VCr2Si6 in C222 | DFT-r2SCAN | theoretical density 5.01 g cm⁻³ | energy relative to competing phases 25 meV/atom | cohesive energy per atom 4.71 eV/atom | D(E_F) 0.24 per eV per atom